{"formula": "phoenicochroite (Pb2CrO5)", "xc": "r2SCAN", "highest polar longitudinal frequency [cm-1]": 956}
{"formula": "Mg4V2O9", "sg": "#165", "xc": "r2SCAN", "rms displacement along one axis at 0 K (Mg) [Å]": 0.051, "rms displacement along one axis at 0 K (V) [Å]": 0.039, "rms displacement along one axis at 0 K (O) [Å]": 0.054}